{"compound": "an O vacancy with added 2 H near the interface of Al2O3 on GaN(0001)", "system": "1.1 Å into the amorphous Al2O3 from interface 1, the Ga face, (0001), of GaN against Al2O3", "method": "DFT (r2SCAN)", "remark": "one site in one model; includes a wider rearrangement of the stack; a lower structure may be missing; not checked against measurements", "binding energy (positive if bound) relative to 2 separate atoms of interstitial H 5.1 Å into the amorphous Al2O3 (Fermi level at mid-gap of GaN) [eV]": -1.35}